DFT results

Q: What does HSE06 give for an atomically thin sheet of ordered Cd0.5Hg0.5Br2?
A: The computed VBM–CBM gap is 3.3 eV.

Q: What does revPBE give for fluorite-type nickel disilicide (under 3 GPa pressure)?
A: The computed VBM–CBM gap is 0.0 eV.